First-principles data

Within HSE, a regular Si-Si bond with added 2 Cl near the interface of SiO2 on Si(001) (model 2) (1.9 Å into the Si from interface 1) (remark: one site in one model; one charge is only metastable; the defect moves or rebonds away from this site; its depth differs with its charge; this method missed its lab check) is found to have a (0/-1) charge transition level above the Si VBM of 1.54 eV, a (0/-2) charge transition level above the Si VBM of 1.52 eV and a (-1/-2) charge transition level above the Si VBM of 1.50 eV.
Within TASK, an O vacancy near the interface of HfO₂/SiO₂ on Si(001) (2.8 Å into the amorphous HfO2 from interface 3, the second interface of SiO2 with HfO2, at a site bonded to 4 Hf) (remark: one site in one model; the defect moves or rebonds away from this site; a lower structure may be missing; the same calculation in HSE06 missed its lab check) is found to have a (+2/0) charge transition level above the Si VBM of 0.56 eV.
Within HISS, As replacing the dangling-bond Si (backed by two Si and one O) near HfO₂ on Si(001) (0.5 Å into the Si from interface 1, the upper (001) face of Si against HfO2) (remark: one site in one model; the same calculation in HSE06 missed its lab check) is found to have a (0/-2) charge transition level above the Si VBM of 1.18 eV.
near-interfacial V_O (F added) in Si₄O₅N₂/Si(001) (1.5 Å into the amorphous Si4O5N2 from interface 1) was studied in r²SCAN (remark: one site in one model; a metastable level in HSE06; the passivant doesn't stay bonded at the defect; its rebonding leaves an atom further out short of a bond; the same calculation in HSE06 missed its lab check), where its (+1/0) charge transition level above the Si VBM equals 0.75 eV and its (0/-1) charge transition level above the Si VBM equals 0.23 eV.